monoclinic Cs2K3IrO6 (C2/m, monoclinic)
functional: DFT-HSE06
calculated band gap Eg: 1.29 eV